Calculated properties

non-crystalline SiO2-La2O3-Ta2O5 (14.6 mol% La2O3 and 12.7 mol% Ta2O5, balance SiO2) | HSE (remark: a learned potential made the glass) | calculated gap with tail states 5.318 eV
non-crystalline Hf0.82La0.18O1.12N0.53 | r²SCAN (remark: a learned potential made the glass) | static dielectric constant 23.709
amorphous Ti50Si24La13Nb13 oxide | r2SCAN+rVV10 (remark: a learned potential made the glass) | density 4.05 g/cm³
non-crystalline Hf0.18Ti0.07Te0.75O2 | r2SCAN+rVV10 (remark: a learned potential made the glass; this method failed its lab check; its conductivities tend to be low) | Allen-Feldman thermal conductivity (100 K) 0.296 W/(m K) | Allen-Feldman thermal conductivity (150 K) 0.386 W/(m K) | Allen-Feldman thermal conductivity (200 K) 0.450 W/(m K) | Allen-Feldman thermal conductivity (250 K) 0.496 W/(m K) | Allen-Feldman thermal conductivity (400 K) 0.572 W/(m K) | Allen-Feldman thermal conductivity (500 K) 0.596 W/(m K)
non-crystalline ZrO2/Ta2O5/Al2O3-doped HfO2 (7.9 mol% ZrO2, 6.7 mol% Ta2O5 and 5.6 mol% Al2O3) | r2SCAN+rVV10 (remark: a learned potential made the glass) | mean Born charge (Al) 3.17 e | mean Born charge (Hf) 5.01 e | mean Born charge (O) -2.44 e | mean Born charge (Ta) 5.76 e | mean Born charge (Zr) 5.11 e
amorphous Si55Al45 oxynitride with 28% N | a learned potential | density 2.748 g/cm³ | number density 81.968 atoms/nm³ | mean coordination of the cations 4.136
non-crystalline Al0.76Hf0.17Si0.07O1.43N0.12 | r2SCAN+rVV10 (remark: a learned potential made the glass; this method failed its lab check; its conductivities tend to be low) | Allen-Feldman thermal conductivity at 300 K 1.12 W/(m K) | thermal diffusivity at 300 K 0.452 mm²/s
non-crystalline Se79Si21 | r2SCAN+rVV10 (remark: a learned potential made the glass) | density 3.67 g/cm³
non-crystalline W0.25O0.75, Ti substitutional on W | HSE (remark: this method missed its lab check; a learned potential made the glass) | standard deviation over sites of the vertical level above valence band (charge -1 to -2) 0.51 eV
amorphous La81Al19 oxide | r2SCAN+rVV10 (remark: a learned potential made the glass) | Cahill-Pohl minimum thermal conductivity at 300 K 0.76 W/(m K) | Cahill-Pohl minimum thermal conductivity at high temperature 0.83 W/(m K) | longitudinal speed of sound 4.80 km/s | transverse speed of sound 2.39 km/s
non-crystalline Si0.72Y0.28O0.78N0.72 | r2SCAN+rVV10 (remark: a learned potential made the glass; this method failed its lab check; its conductivities tend to be low) | Allen-Feldman thermal conductivity (100 K) 0.393 W/(m K) | Allen-Feldman thermal conductivity (150 K) 0.573 W/(m K) | Allen-Feldman thermal conductivity (200 K) 0.706 W/(m K) | Allen-Feldman thermal conductivity (250 K) 0.805 W/(m K) | Allen-Feldman thermal conductivity (400 K) 0.980 W/(m K) | Allen-Feldman thermal conductivity (500 K) 1.04 W/(m K)
amorphous In37Sn34Zn29 oxide | r2SCAN+rVV10 (remark: a learned potential made the glass) | harmonic heat capacity (100 K) 0.175 J/(g K) | harmonic heat capacity (150 K) 0.254 J/(g K) | harmonic heat capacity (200 K) 0.314 J/(g K) | harmonic heat capacity (250 K) 0.359 J/(g K) | harmonic heat capacity (300 K) 0.390 J/(g K) | harmonic heat capacity (400 K) 0.430 J/(g K)
non-crystalline Si0.73C0.27 (ρ = 2.223 g/cm³) | r2SCAN with HSE06's shift (remark: a learned potential made the glass; this method failed a lab check: refractive index) | refractive index at 633 nm 3.479
amorphous In75Si25 oxide | r2SCAN+rVV10 (remark: a learned potential made the glass) | electronic dielectric constant 3.81 | static dielectric constant 13.7
non-crystalline Si0.3333O0.6667, Cu interstitial, site-to-site average | HSE (remark: this method failed its lab check; a learned potential made the glass; HSE06 spreads holes too much in silica) | effective correlation energy U (charge +1) 4.70 eV | effective correlation energy U (charge 0) 0.46 eV
a-Fe80P15Si5 | r²SCAN (remark: a learned potential made the glass) | density 7.091 g/cm³ | mean coordination 12.184 | mean bond length 2.563 Å | formation energy -0.096 eV/atom
amorphous Sb25Ge13Se37Te25 | r2SCAN+rVV10 (remark: a learned potential made the glass) | harmonic heat capacity (500 K) 0.244 J/(g K) | harmonic heat capacity (600 K) 0.245 J/(g K)
amorphous Ta2O5, O vacancy, mean over sites | HSE (remark: this method missed its lab check; a learned potential made the glass) | vertical level above valence band (charge -2 to -1) 3.73 eV | vertical level below conduction band (charge -2 to -1) 1.15 eV
non-crystalline Ti0.3333O0.6667, Sn substitutional on Ti, site-to-site average | HSE (remark: this method missed its lab check; a learned potential made the glass; only 2 of 6 sites gave a value) | vertical level above valence band (charge -2 to -1) 2.36 eV | vertical level below conduction band (charge -2 to -1) 1.89 eV
non-crystalline Te53Ge34Se13 | r2SCAN+rVV10 (remark: a learned potential made the glass; this method failed its lab check; its conductivities tend to be low) | Allen-Feldman thermal conductivity at 300 K 0.140 W/(m K) | thermal diffusivity at 300 K 0.114 mm²/s
non-crystalline Sn0.68In0.16Zn0.16O1.76 | r2SCAN+rVV10 (remark: a learned potential made the glass) | Cahill-Pohl minimum thermal conductivity at 300 K 0.94 W/(m K) | Cahill-Pohl minimum thermal conductivity at high temperature 1.1 W/(m K) | longitudinal speed of sound 5.18 km/s | transverse speed of sound 2.61 km/s
amorphous Hf42Si34Al24 oxide | r2SCAN+rVV10 (remark: a learned potential made the glass) | harmonic heat capacity (100 K) 0.150 J/(g K) | harmonic heat capacity (150 K) 0.233 J/(g K) | harmonic heat capacity (200 K) 0.301 J/(g K) | harmonic heat capacity (250 K) 0.356 J/(g K) | harmonic heat capacity (300 K) 0.399 J/(g K) | harmonic heat capacity (400 K) 0.460 J/(g K)
non-crystalline Si0.3Zr0.27Hf0.24Al0.19O1.14N0.51 | r2SCAN+rVV10 (remark: a learned potential made the glass) | harmonic heat capacity (100 K) 0.153 J/(g K) | harmonic heat capacity (150 K) 0.242 J/(g K) | harmonic heat capacity (200 K) 0.315 J/(g K) | harmonic heat capacity (250 K) 0.374 J/(g K) | harmonic heat capacity (300 K) 0.421 J/(g K) | harmonic heat capacity (400 K) 0.485 J/(g K)
amorphous Pb46Ga40Te14 oxide | r2SCAN+rVV10 (remark: a learned potential made the glass) | electronic dielectric constant 4.31 | static dielectric constant 17.8
non-crystalline Al0.25Si0.125O0.625, W substitutional on Al, site-to-site average | HSE (remark: this method failed its lab check; a learned potential made the glass; HSE06 spreads holes too much in silica) | effective correlation energy U (charge +1) 1.24 eV | effective correlation energy U (charge 0) 0.74 eV
non-crystalline As41S37Ge22 | r2SCAN+rVV10 (remark: a learned potential made the glass; its conductivities tend to be high) | Cahill-Pohl minimum thermal conductivity at 300 K 0.38 W/(m K) | Cahill-Pohl minimum thermal conductivity at high temperature 0.39 W/(m K) | longitudinal speed of sound 2.89 km/s | transverse speed of sound 1.63 km/s
amorphous LaAlO3, P on O's site, mean over sites | HSE (remark: this method failed its lab check; a learned potential made the glass) | effective correlation energy U (charge 0) -1.00 eV
a-Co59B26P9Fe6 | r²SCAN (remark: a learned potential made the glass) | density 7.681 g/cm³ | mean coordination 11.645 | mean bond length 2.354 Å | formation energy -0.087 eV/atom
non-crystalline Sb34Se25Te23Ge18 | r2SCAN+rVV10 (remark: a learned potential made the glass; its conductivities tend to be high) | Cahill-Pohl minimum thermal conductivity at 300 K 0.29 W/(m K) | Cahill-Pohl minimum thermal conductivity at high temperature 0.29 W/(m K) | longitudinal speed of sound 2.46 km/s | transverse speed of sound 1.35 km/s
a-Ni66B15P11Si8 | r²SCAN (remark: a learned potential made the glass; this method failed its lab check) | total thermal conductivity (600 K) 10.4 W/(m K)
amorphous In84Si10Sn6 oxide | r2SCAN+rVV10 (remark: a learned potential made the glass) | harmonic heat capacity (100 K) 0.170 J/(g K) | harmonic heat capacity (150 K) 0.245 J/(g K) | harmonic heat capacity (200 K) 0.303 J/(g K) | harmonic heat capacity (250 K) 0.345 J/(g K) | harmonic heat capacity (300 K) 0.376 J/(g K) | harmonic heat capacity (400 K) 0.416 J/(g K)
SiO1.634N0.244 glass | r2SCAN+rVV10 (remark: a learned potential made the glass) | density 2.38 g/cm³